Calculated properties

## GdN [Fm-3m], (001) surface, 5.0 Å film
PBE results
mean distance to the nearest neighbour: 2.266 Å
distance between the film's outermost nuclei: 2.379 Å
shortest distance between two atoms: 2.266 Å

## SnGeSeTe [R3m], P substituting for Te, 1 in 7
SevenNet-l3i5 (machine-learned potential) results
substitution energy: 0.51 eV

## NiCuTe2 [P-3m1], (10-10)-oriented surface, 14.3 Å film
PBE results
mean distance to the nearest neighbour: 2.629 Å
distance between the film's outermost nuclei: 13.12 Å
shortest distance between two atoms: 2.565 Å

## AlCuCo [F-43m], Cd(Al), 1 in 8
PBE results
largest spin moment on one atom: 0.862 μB